We ran PET-MAD-S 1.6 (machine-learned potential) on In4GaTe3Se2 (space group R3m) and found that its shear modulus (Hill average) is 17.84 GPa, its Young's modulus (Hill average) is 46.41 GPa, its elastic constant C11 is 65.82 GPa, its elastic constant C12 is 28.34 GPa, its elastic constant C13 is 27.83 GPa and its elastic constant C33 is 52.50 GPa. We ran bond-order (force field) on CdZn<sub>2</sub>Te<sub>3</sub> (space group #36) and found that its shear modulus (Hill average) is 21.97 GPa, its Young's modulus (Hill average) is 57.51 GPa, its Poisson's ratio (Hill average) is 0.309, its longitudinal speed of sound in a polycrystal is 3.671 km/s, its transverse speed of sound in a polycrystal is 1.931 km/s and its elastic Debye temperature is 208.3 K.